- gaseous Se(vinyl)2, name: divinylselenium: ωB97M-V//ωB97X-D3(BJ) (remark: the ion is at best metastable) Se 4p character of the excess-electron orbital in the relaxed anion 40 %, C 2p character of the excess-electron orbital in the relaxed anion 38 %, C 2s character of the excess-electron orbital in the relaxed anion 11 %, H 1s character of the excess-electron orbital in the relaxed anion 6 %, root-mean-square orbital radius r_rms of the excess electron (relaxed anion) 2.1 Å
- gaseous SeCl(OEt), name: chloro(ethoxo)selenium: ωB97M-V//ωB97X-D3(BJ) Se 4p character of the excess-electron orbital in the relaxed anion 82 %, Cl 3p character of the excess-electron orbital in the relaxed anion 13 %, root-mean-square orbital radius r_rms of the excess electron (relaxed anion) 1.7 Å
- gaseous SeCl(NCO), name: chloro(isocyanato)selenium: ωB97M-V//ωB97X-D3(BJ) Se 4p character of the excess-electron orbital in the relaxed anion 79 %, Cl 3p character of the excess-electron orbital in the relaxed anion 9 %, N 2p character of the excess-electron orbital in the relaxed anion 4 %, root-mean-square orbital radius r_rms of the excess electron (relaxed anion) 1.8 Å